First-principles data

film of Tl2O(0001) (R-3m) on As2Te3(001) (C2/m) by r2SCAN+rVV10 => work of separation 0.32 J/m², shortest distance across 3.25 Å, interface dipole -0.29 eV
CuAu(101) on Ta2C(0001) (anti-CdI2 structure) by r2SCAN+rVV10 => work of separation 4.19 J/m², work of adhesion (at most twice the metal's surface energy) 2.81 J/m², contact angle 0 degrees, spacing 2.20 Å
film of In2Si2O7(010) (C2/m) on HgCdTe2(100) (P-4m2) [zincblende (110)] by r2SCAN+rVV10 => work of separation 1.10 J/m², shortest distance across 2.21 Å, interface dipole -0.20 eV
P-3m1 BaMg2P2(0001) on P-3m1 La2O3(0001) by r2SCAN+rVV10 => work of separation 1.07 J/m², shortest distance across 2.00 Å, interface dipole 0.56 eV
film of K(110) (Im-3m) on CuInO2(01-12) (R-3m) by r2SCAN+rVV10 (remark: this method failed a lab check: work of separation) => work of separation 0.86 J/m²
Al(001) on MoSi2(001) (molybdenum disilicide structure) by r2SCAN+rVV10 => work of separation 2.46 J/m², work of adhesion (at most twice the metal's surface energy) 2.39 J/m², contact angle 0 degrees, spacing 1.98 Å
film of Si(110) (Fd-3m) on AlInP2(100) (P-4m2) [zincblende (110)], fit 3 by r2SCAN+rVV10 => work of separation 2.52 J/m², shortest distance across 2.29 Å, interface dipole 0.32 eV
MgO(110)–Al3Sc(111) interface by r2SCAN+rVV10 (remark: this method failed a lab check: a work of adhesion's change between two substrates) => work of separation 1.76 J/m², work of adhesion (at most twice the metal's surface energy) 1.76 J/m², contact angle 80 degrees
film of Y2O3(110) (Ia-3) on BN(110) (F-43m) by r2SCAN+rVV10 => work of separation 1.79 J/m², shortest distance across 1.48 Å, interface dipole -3.15 eV
SnO2-ended BaSnO3(001)–Cu(111) interface by r2SCAN+rVV10 (remark: this method failed a lab check: a work of adhesion's change between two substrates) => work of separation 1.54 J/m², work of adhesion (at most twice the metal's surface energy) 1.54 J/m², contact angle 100 degrees
P-3m1 HfS2(0001) on P63mc CdBr2(0001) [4H polytype] by r2SCAN+rVV10 => work of separation 0.22 J/m², shortest distance across 3.54 Å, interface dipole 0.09 eV
film of NbO(100) (Pm-3m) on SiC(110) (F-43m) by r2SCAN+rVV10 (remark: this method failed a lab check: work of separation) => work of separation 4.19 J/m²
film of RuB2(001) (Pmmn) on CdSe(110) (F-43m) by r2SCAN+rVV10 (remark: this method failed a lab check: work of separation) => work of separation 1.37 J/m²
film of YTaO4(010) (P2/c) on LuTaO4(010) (P2/c) by r2SCAN+rVV10 => work of separation 2.09 J/m², shortest distance across 2.29 Å, interface dipole -0.28 eV
P63mc MgTe(10-10) on R-3m LaCuO2(01-12) by r2SCAN+rVV10 => work of separation 0.68 J/m², shortest distance across 1.96 Å, interface dipole 1.50 eV
film of ErNiSb(100) (F-43m) on BaS(100) (Fm-3m) by r2SCAN+rVV10 => work of separation 1.37 J/m², shortest distance across 2.52 Å, interface dipole 1.94 eV